Calculated properties

[DFT-PBE] chromium manganese germanide (Cr3Mn3Ge2) [P-6m2, #187]: electronic DOS in a window of about ±0.2 eV centered on the Fermi energy = 0.801 states/eV per atom, spin polarisation near the Fermi level = -2.68 %, maximum spin magnetic moment on a single atom = 1.664 μ_B
[DFT-PBE] perovskite caesium cadmium fluoride, +2% axial strain along [110] at fixed cross-section: energy relative to the unstrained structure = 1.926 meV/atom, stress along the uniaxial loading direction (positive for tension) = 1.599 GPa